aqueous Si(CH3)(OH)2-NHSiH3 + H2PO4⁻ reaction (Si–N cleavage, SiCN cluster model), 3 extra explicit H2O, [etchant] = 1 M, associative pathway
functional: ωB97M-V/SMD//B3LYP-D4
remark: this method missed its lab check; the change with temperature is unreliable; ωB97M-V's Si-N barriers are far below those from measured etch rates
Δ‡G at 80 °C (greatest increase from the reactants or any preceding local minimum): 76.5 kJ mol⁻¹
log10 of the per-bond transition state theory rate in s⁻¹ at 80 °C in 1 M etchant: 1.5
Δ‡G at 160 °C (greatest increase from the reactants or any preceding local minimum): 94.5 kJ mol⁻¹
log10 of the per-bond transition state theory rate in s⁻¹ at 160 °C in 1 M etchant: 1.6